Computed values

Crystal, Case, Theory, Remark, Result
"aminated monoclinic HfO2(001), with 3.8 bridging NH2 and 3.8 bridging OH per nm², then modified (NH2 replaced by Br: 2.8 per nm²)", "recoil ejection of Br from the surface, kick along the outward normal to the Br atom, which has 2 Br-Hf bonds to the surface and lies 0.15 Å below the highest atom, 1.06 nm² cell at 0 K", r2SCAN molecular dynamics, "not checked against measurements; it probably comes clear as an ion, and the cost of making it neutral is counted", estimated asymptotic outward kinetic energy of Br for an initial recoil energy of 5.984 eV 0.09 eV
AlN (P63mc) at a doping level of 1.3×10²¹ cm⁻³ (2.78% substitution of Al by Y), "periodic dopants in charge state q = 0, undoped lattice parameters from r2SCAN, w/o SOC", HSE06 on r2SCAN geometries, not checked against measurements, "first moment of the lowest Y d conduction-band level above the VBM 6.47 eV; lowest Y d level in the CB, bottom relative to E_VBM 6.14 eV; top of the lowest yttrium d level in the conduction band relative to the valence band maximum 6.63 eV; electron filling of the lowest Y d-derived level in the conduction band 0.0 %; Y contribution to the lowest Y d level in the conduction band 43 %"